Calculated properties

Formula	Space group	Case	Functional	Mean density of states in a window of roughly ±0.4 eV centred on E_F [states/eV per atom]
Ca₂Ga₂Al₅	P4/mmm, tetragonal	neutral vacant Al site (12-fold site), 36-atom host supercell	DFT (PBEsol)	0.349